PET-OMat-S (machine-learned potential) run on M-type LuTaO4 (space group C2/c), +2% biaxial strain in the (100) plane, other dimensions held finished: energy relative to the unstrained cell = 10.68 meV/atom, mean in-plane stress, positive in tension = 6.662 GPa